Calculated properties

ωB97M(2) with measured sublimation enthalpies and rev-vdW-DF2's formation energy of the solid gives the reaction 1/2 [Cu(iPr-amd)]2(g) + 2 [AlH(CH3)2]2(g) → CuAl(s) + Al(iPr-amd)(CH3)2(g) + 2 Al(CH3)3(g) + 2 H2(g) (iPr-amd: N,N'-diisopropylacetamidinate) (remark: the same calculation in ωB97M-V missed its lab check) a ΔH_rxn(298 K) of -0.86 eV.
CCSD(T) with measured sublimation enthalpies and rev-vdW-DF2's formation energy of the solid predicts that the reaction TiCpCl3(g) + 7/6 Si3H8(g) → TiSi2(s) + 3/2 SiCl2(g) + 5/2 C2H2(g) + 14/3 H2(g) has a ΔH_rxn(298 K) of 6.55 eV.